{"compound": "AlN (aluminum nitride)", "system": "sulfur replacing nitrogen (SN), in the q = +1 charge state", "method": "r2SCAN + T-matrix", "remark": "not checked against measurements; the defect's scattering is probably a little low; a weak resonance can come from the cell's size", "resonant phonon-scattering frequency [THz]": 5.2}
{"compound": "alpha-Al2O3", "space_group": "R-3c, #167", "system": "gold replacing aluminum (AuAl), q = -2, with off-site relaxation of the gold atom", "method": "HSE06 (partly with r2SCAN force constants) + T-matrix", "remark": "not checked against measurements; the defect's scattering is probably a little low; a weak resonance can come from the cell's size", "resonant phonon-scattering frequency [THz]": 2.3}
{"compound": "4H-SiC", "space_group": "P6_3mc, #186", "system": "ruthenium replacing carbon (RuC), 4H structure, k site of the C sublattice, charge-neutral defect", "method": "r2SCAN + T-matrix", "remark": "not checked against measurements", "resonant phonon-scattering frequency [THz]": 2.5}
{"compound": "zinc-blende GaAs", "space_group": "F-43m", "system": "interstitial O, neutral", "method": "r2SCAN + T-matrix", "remark": "not checked against measurements; rough, as an atom is too loosely held to be harmonic; its structure depends on the supercell's size", "resonant phonon-scattering frequency [THz]": 0.69}
{"compound": "ZnInGaO4", "space_group": "R3m", "system": "B on Zn's site, ordered model, charge +1", "method": "r2SCAN + T-matrix", "remark": "not checked against measurements; the defect's scattering is probably a little low; a weak resonance can come from the cell's size; the real, disordered material conducts heat much less well", "resonant phonon-scattering frequency [THz]": 2.2}
{"compound": "InP (indium phosphide)", "system": "lithium replacing indium (LiIn), in the q = -2 charge state", "method": "HSE06 (partly with r2SCAN force constants) + T-matrix", "remark": "not checked against measurements; the defect's scattering is probably a little low; a weak resonance can come from the cell's size; the change in the bonds probably reaches beyond the atoms calculated", "resonant phonon-scattering frequency [THz]": 3.1}
{"compound": "cubic BN", "space_group": "F-43m, #216", "system": "fluorine in an interstitial position (F_i), in the q = +1 charge state", "method": "r2SCAN + T-matrix", "remark": "not checked against measurements; the defect's scattering is probably a little low; a weak resonance can come from the cell's size", "resonant phonon-scattering frequency [THz]": 4.3}
{"compound": "diamond cubic Si", "space_group": "Fd-3m", "system": "Pt on Si's site, charge +1, 1 unpaired electron", "method": "r2SCAN + T-matrix", "remark": "not checked against measurements; leaves out scattering by the defect's spin or reorientation; rough, as its electronic state depends on the k-points", "resonant phonon-scattering frequency [THz]": 1.8}
{"compound": "diamond (C)", "system": "substitutional tungsten impurity (WC), neutral defect with 2 unpaired electrons", "method": "r2SCAN + T-matrix", "remark": "not checked against measurements; leaves out scattering by the defect's spin or reorientation", "resonant phonon-scattering frequency [THz]": 4.4}